Calculations on Ag on the Pd site (Ag$_\text{Pd}$) in MgScPd$_4$Ga$_2$ (P4/mmm) (1 out of 16) with HSE06 yield a density of states within about 0.4 eV of the Fermi energy of 0.349 states/eV per atom.
With HSE06, we obtain for neutral O in an interstitial position (O$_\text{i}$) in Ca$_5$Mg (P4/mmm) (24-atom simulation cell) a density of states within about 0.4 eV of the Fermi energy of 0.813 states/eV per atom.
Calculations on Mo$_5$B$_3$ (Fmmm) with r2SCAN+SOC yield a density of states within about 0.4 eV of the Fermi energy of 0.492 states/eV per atom.
Calculations on Pb on the Mo site (Pb$_\text{Mo}$) (14-fold site) in Mo$_4$Cr$_3$ (Cmmm) (1 out of 16) with HSE06 yield a density of states within about 0.4 eV of the Fermi energy of 0.603 states/eV per atom.
With r2SCAN, we obtain for Hf5ZrC2N4 (P-3m1) a density of states within about 0.4 eV of the Fermi energy of 0.242 states/eV per atom.
With SG4, we obtain for Sr$_2$Rh$_3$Sn (R-3m) a density of states within about 0.4 eV of the Fermi energy of 0.682 states/eV per atom.
With r2SCAN+rVV10, we obtain for TiCu$_9$In$_2$ (C2/m) a density of states within about 0.4 eV of the Fermi energy of 0.501 states/eV per atom.
Calculations on a neutral Te antisite on the Se site (Te$_\text{Se}$) (site 4 of 6) in ZrTiSe$_3$Te (Pm) (24-atom simulation cell) with HSE12 yield a density of states within about 0.4 eV of the Fermi energy of 0.146 states/eV per atom.
Calculations on RbLiHgF$_6$ (P312) with r2SCAN yield a density of states within about 0.4 eV of the Fermi energy of 0.607 states/eV per atom.
Calculations on Li substituting for Zn in Ir3CuZn4 (I4/mmm) (6.25% Li) with r2SCAN yield a density of states within about 0.4 eV of the Fermi energy of 0.423 states/eV per atom.
With r2SCAN+D3(BJ), we obtain for RhCu2Al3 (P-3m1) a density of states within about 0.4 eV of the Fermi energy of 0.237 states/eV per atom.
Calculations on a neutral Si antisite on the Ni site (Si$_\text{Ni}$) (13-fold site) in Ni$_2$Si (Pmmn) (36-atom simulation cell) with PBEsol yield a density of states within about 0.4 eV of the Fermi energy of 0.390 states/eV per atom.
With r2SCAN, we obtain for Bi on the vanadium site (Bi$_\text{V}$) in CV$_2$ (P-3m1) (Bi doping level: 8.33%) a density of states within about 0.4 eV of the Fermi energy of 0.516 states/eV per atom.
With WC+SOC, we obtain for Cd substituting for Ga (site 2 of 4) in In4Ga4N7As (Pm) (25% Cd) a density of states within about 0.4 eV of the Fermi energy of 0.108 states/eV per atom.
With r2SCAN, we obtain for Cu substituting for Ni in Rh2NiAl (Fm-3m) (1 in 8) a density of states within about 0.4 eV of the Fermi energy of 0.643 states/eV per atom, a near-E$_F$ spin polarization of -62.53 %, a total spin moment m$_s$ of the cell of 15.29 μB and a largest atomic spin magnetic moment of 1.132 μB.
With r2SCAN, we obtain for a neutral O vacancy (V$_\text{O}$) (next to 1 Cr and 2 Sc) in Sc$_2$IrCrO$_8$ (Cmmm) (24-atom simulation cell) a density of states within about 0.4 eV of the Fermi energy of 0.340 states/eV per atom, a near-E$_F$ spin polarization of -3.12 %, a total spin moment m$_s$ of the cell of 6.096 μB and a largest atomic spin magnetic moment of 1.772 μB.
With optB88-vdW, we obtain for Ge on the Si site (Ge$_\text{Si}$) in CaRuPtSi$_2$ (I-4m2) (1 out of 10) a density of states within about 0.4 eV of the Fermi energy of 0.343 states/eV per atom.
With r2SCAN, we obtain for a neutral N interstitial in WRu3Si2 (P4/mmm) (24-atom cell) (remark: doubtful) a density of states within about 0.4 eV of the Fermi energy of 0.366 states/eV per atom.
Calculations on a neutral W-on-Ru antisite (site 1 of 3) in WMo2Ru5 (Fmm2) (32-atom cell) with GAM yield a density of states within about 0.4 eV of the Fermi energy of 0.974 states/eV per atom.
With r2SCAN, we obtain for a neutral Cr vacancy (V$_\text{Cr}$) (14-fold site) in W$_4$Cr$_5$ (I4/mmm) (27-atom simulation cell) a density of states within about 0.4 eV of the Fermi energy of 0.662 states/eV per atom.
With HISS, we obtain for Pt substituting for Ir in Hf2TaIr (P4/mmm) (1 in 8) a density of states within about 0.4 eV of the Fermi energy of 0.572 states/eV per atom.
Calculations on CaPt4Ag (F-43m) with PBEsol yield a density of states within about 0.4 eV of the Fermi energy of 0.540 states/eV per atom.
With HSE06, we obtain for HfTiNi$_2$Cu$_2$In$_2$ (P-4m2) a density of states within about 0.4 eV of the Fermi energy of 0.327 states/eV per atom.
Calculations on N on the Se site (N$_\text{Se}$) in La$_5$GaSe$_4$ (I4/m) (1 out of 12) with HSE06 yield a density of states within about 0.4 eV of the Fermi energy of 0.307 states/eV per atom.